Within r2SCAN+rVV10, LiNOTi (P-3m1) is found to have a density ρ of 3.38 g/cc, an energy above the convex hull of competing phases of 80 meV per atom and an E_coh per atom of 5.76 eV per atom.
Cs2O2Zn (C2/m) was studied in DFT-r2SCAN, where its density ρ equals 4.71 g/cc and its E_coh per atom equals 3.11 eV per atom.
BiKO2 (C2/c) was studied in r2SCAN+rVV10, where its density ρ equals 6.31 g/cc, its energy above the convex hull of competing phases equals -46 meV per atom and its E_coh per atom equals 3.84 eV per atom.
HLuSe (P4/nmm) was studied in r2SCAN+rVV10, where its density ρ equals 9.06 g/cc, its energy above the convex hull of competing phases equals 121 meV per atom and its E_coh per atom equals 4.68 eV per atom.
Ca2IrH5 (I4mm) was studied in DFT-r2SCAN, where its density ρ equals 4.90 g/cc, its energy above the convex hull of competing phases equals -59 meV per atom and its E_coh per atom equals 3.59 eV per atom. In experiments on Ca2IrH5 (fluorite-type metal lattice, Fm-3m), the density is 4.8 g/cm³.
Within r2SCAN+rVV10, YOCl (R-3m) is found to have a density ρ of 4.05 g/cc, an energy above the convex hull of competing phases of -107 meV per atom and an E_coh per atom of 6.34 eV per atom.
calcium magnesium metasilicate (P-1) was studied in DFT-r2SCAN, where its density ρ equals 2.98 g/cc and its E_coh per atom equals 6.18 eV per atom. In experiments on CaMgSi2O6 (diopside, monoclinic, C2/c), the density is 3.3 g/cm³.
Within DFT-r2SCAN, UCoSn (P-62m) is found to have a density ρ of 11.71 g/cc, an energy above the convex hull of competing phases of -3 meV per atom, an E_coh per atom of 4.69 eV per atom and a density of states at the Fermi level of 0.50 per eV per atom.